Calculated properties

Within r2SCAN, an O atom (neighbours Ga at 1.85 Å (which has 4 O), Ga at 1.89 Å (4 O), Ga at 1.98 Å (3 O); 3.07 Å from the defect) at an O vacancy (charge 0; the missing O was bonded to 1 Ga and 3 Zn; nearest metals Zn at 1.6 Å, Ga at 1.6 Å, Zn at 1.8 Å, Ga at 3.0 Å and Zn at 3.0 Å) in amorphous GaZnO_x (Ga/Zn = 1/1) (remark: such values missed their lab check; a learned potential made the glass) is found to have a NQCC C_Q for ¹⁷O of 5.58 MHz and a quadrupolar asymmetry parameter η$_{Q}$ of 0.47.
Within LAK on r²SCAN geometries, a Zn atom (bonded to 4 O; 2.47 Å from the defect) at an O vacancy holding two H (charge +2; as one H on metal and a hydroxyl; the missing O was bonded to 4 Zn; nearest metals Zn at 1.9 Å, Zn at 2.0 Å, Zn at 2.4 Å, Zn at 2.7 Å and Zn at 3.5 Å) in amorphous GaZnO_x (Ga/Zn = 1/5) (remark: such values missed their lab check; a learned potential made the glass) is found to have a ⁶⁷Zn C_Q of 29.3 MHz.
An O atom (bonded to H and C, and to Hf of the surface; donating an H bond to O) of intact adsorbed EtCOOH on HfO$_{2}$(-111) (monoclinic, clean surface) (at a coverage of 0.76/nm²) was studied in r²SCAN on r²SCAN+rVV10 geometries (remark: at best metastable, as a reacted form is lower; a bond of the surface opens), where its Bader charge on O in the ground state equals -1.22 e, its Bader atomic charge q(O) in the core-hole final state, hole charge counted equals -0.77 e and its increase in the adsorbate's Bader electron population with the core hole (an overestimate of the charge transfer) equals 0.29.
W$_{Hf}$–H$_{i}$ in ordered Hf$_{0.5}$Zr$_{0.5}$O$_{2}$ (Pc, #7) (total magnetic moment 2 μB for q = +1 and 1 μB for q = 0, metastable configuration at q = +1) was studied in r2SCAN (remark: a lower electronic state was found; the host also self-traps holes; such energies were too low in their lab check), where its classical (Franck-Condon) emission energy for radiative hole capture at charge 0 equals 0.06 eV.
Within r²SCAN+rVV10//rev-vdW-DF2, CCCHCHCO(a) → CCHCHCC(a) + O(a) on the Ir(100) facet (remark: the same calculation in rev-vdW-DF2 missed its lab check) is found to have a forward activation barrier from the adsorbed reactant of 0.77 eV.
An Au$_{Ti}$ center in rutile TiO$_{2}$ (P4$_{2}$/mnm, #136) (total magnetic moment 1 μB for q = -2 and 0 μB for q = -3, metastable configuration at q = -2) was studied in HISS (remark: depends on the cell's size; a lower state was found; this method missed its lab check), where its (-2/-3) defect level above the top of the valence band equals 3.27 eV and its (-2/-3) defect level below the bottom of the conduction band equals 0.88 eV.
Within r²SCAN on r²SCAN+rVV10 geometries, a Si atom (in SiH3; bonded to 3 H, and to 3 Ni of the surface) of the adsorbed product of the step SiH4 → SiH3* + H* on Ni(111) (clean surface) (at a coverage of 1.20/nm²) (remark: the product may have lower forms) is found to have a Bader charge on Si in the ground state of 1.82 e, a Bader atomic charge q(Si) in the core-hole final state, hole charge counted of 0.56 e and an increase in the adsorbate's Bader electron population with the core hole (an overestimate of the charge transfer) of 1.33.
Within HSE06-D3(BJ)//r²SCAN+rVV10, the reaction PH3(g) → PH2* + H* (dissociative adsorption; PH2 goes to the Ga atom and H to the As atom) at two bonded surface atoms (bare Ga and bare As) on clean GaAs(110), strained by +1.5% in its plane (1.39 nm² cell) (remark: not checked against measurements) is found to have an adsorption energy before reaction, E(adsorbed) − E(separated) of -0.96 eV and a ΔE$_{rxn}$ from the separated reactants to the product of -0.75 eV.
The etch step (*NH)(*O)2SiF + H2O(g) → (*O)2SiF(OH)···*NH2 (H2O adding across the Si-N back bond; NH in place of one of the site's O neighbours) on α-cristobalite SiO2(101) with 4.9 single silanols per nm² (1.63 nm² cell) was studied in transition-state theory on ωB97M-V//r²SCAN+rVV10 with a CCSD(T) cluster correction (remark: r2SCAN+rVV10 missed its lab check on barriers), where its lg(r/s⁻¹) per free surface site at 25 °C, starting from the gas at a pressure of 1 Torr equals -16.3, its lg(r/s⁻¹) per free surface site at 250 °C, starting from the gas at a pressure of 1 Torr equals -8.6, its lg(r/s⁻¹) per free surface site at 600 °C, starting from the gas at a pressure of 1 Torr equals -4.4, its log10 of the kinetic constant in s⁻¹ for the adsorbed molecule passing over the barrier at 25 °C equals -15.2, its log10 of the kinetic constant in s⁻¹ for the adsorbed molecule passing over the barrier at 250 °C equals -3.6 and its log10 of the kinetic constant in s⁻¹ for the adsorbed molecule passing over the barrier at 600 °C equals 2.5.
Within r2SCAN, Cl trapped at a vacancy in Ag (Fm-3m) (Cl next to 12 Ag) is found to have a net Bader charge of chlorine of -0.58 e and a Cl Bader volume of 19.2 Å³.
A B$_{S}$ center in 1T-HfS$_{2}$ was studied in r²SCAN+rVV10 with HSE06 band edges (remark: such peaks were too low in GaN), where its peak photon energy emitted if hole capture by the +1 charge state is radiative equals 0.66 eV.
A Br atom (bonded to O and Zr of the surface) of reacted Br2 (split into Br (on Zr) and Br (on O and Zr)) on bare monoclinic ZrO2(-111) (coverage 0.75 per nm²) was studied in r²SCAN+rVV10 (remark: other products may be lower), where its Br(adsorbate)-O(surface) bond distance equals 1.85 Å, its Br(adsorbate)-Zr(surface) bond distance equals 3.03 Å and its z coordinate relative to the highest non-hydrogen atom of the slab without adsorbate equals 1.1 Å.
Within ωB97X-D3(BJ), the product complex of the gas-phase ligand exchange Sc(N(CH3)2)3 + Al(CH3)3 → Sc(N(CH3)2)2(CH3) + Al(N(CH3)2)(CH3)2 (spin multiplicity 1) is found to have a molar entropy at 298 K and 1 bar referenced to the isolated reactants of -206.2 J/(mol K), a nitrogen–aluminum interatomic distance for the additional bond joining the reactants of 1.96 Å, a Mayer bond order of the additional N–Al bond between the two reactants of 0.57 and a total Hirshfeld charge of the reactant 1 fragment of 0.28 e.
interstitial O atom in the vicinity of the a-ZrO$_{2}$/a-Al$_{2}$O$_{3}$ interface (2.6 Å deep in the a-Al$_{2}$O$_{3}$ layer measured from interface 2, with bonds to 2 Al and 1 O when charged +2, and to 3 Al when charged -2) was studied in HSE06 (remark: one site in one model; this method missed its lab check), where its A$_{iso}$(17O) of the atom with the highest spin population, q = +1 equals -65.5 MHz.
Within r²SCAN+rVV10, polar orthorhombic (Pca21) HfO2 with La on 6.25% of the cation sites, compensating vacancies on 1.56% of the O sites and uncompensated vacancies on 1.56% of the O sites (stress-free, one quasi-random Hf30La2O62 cell, uniform polarization reversal with oxygen crossing the cation planes, through Pbcm) (remark: not checked against measurements; an electronic state is unsure) is found to have a half the switched polarization along c of 70.3 μC/cm².
Within binary-encounter-Bethe (BEB) theory on G0W0 levels//ωB97X-D3(BJ), gaseous Ca(allyl)2 (name: bis(allyl)calcium) (remark: not checked against measurements) is found to have a Maxwellian electron-impact ionization rate coefficient at T$_{e}$ = 2 eV of 1.6e-15 m³/s, a Maxwellian electron-impact ionization rate coefficient at T$_{e}$ = 3 eV of 8.4e-15 m³/s, a Maxwellian electron-impact ionization rate coefficient at T$_{e}$ = 5 eV of 4e-14 m³/s and a Maxwellian electron-impact ionization rate coefficient at T$_{e}$ = 10 eV of 1.7e-13 m³/s.